First-principles data

Task: estimate the GGA-PBEsol result for polar orthorhombic HfO$_{2}$ (space group Pca2_1) with 12.5% of the cations replaced by Y and 12.5% by Nb (stress-free, one quasi-random Hf24Y4Nb4O64 cell, uniform polarization reversal with the polar and spacer layers swapping roles) (remark: the same calculation in r2SCAN+rVV10 missed its lab check; another path to the same state is lower; real films switch at far lower fields).
Answer: homogeneous-switching coercive field from the path's steepest slope, forward 11.6 MV/cm and intrinsic E$_{c}$ from the steepest slope of the path (backward) 12.8 MV/cm